Computed values

* RhPt2Zn intermetallic (space group P4/mmm): r2SCAN meta-GGA ρ × λ (worst axis) 7.62 ×10⁻¹⁶ Ω m²
* ordered Ga0.8Al0.2 (space group P4/mmm): r2SCAN meta-GGA orbital-resolved DOS at E_F for Ga 4s (eV⁻¹ per Ga atom) 0.076, orbital-resolved DOS at E_F for Ga 4p (eV⁻¹ per Ga atom) 0.33, orbital-resolved DOS at E_F for Al 3p (eV⁻¹ per Al atom) 0.17
* YCuGa intermetallic (space group P63/mmc): r2SCAN meta-GGA V/N 19 Å³ per atom
* C10H10N4S (space group P-1): r2SCAN with spin–orbit coupling magnitude of the valence-band spin splitting 0.00 meV, α (VB spin splitting) 0.00 eV Å, conduction-electron spin splitting 0.00 meV, conduction-band spin-splitting coefficient α 0.00 eV Å